Computed values

* GeSi11 (space group C222): PET-OMat-S (machine-learned potential) bulk modulus 97 GPa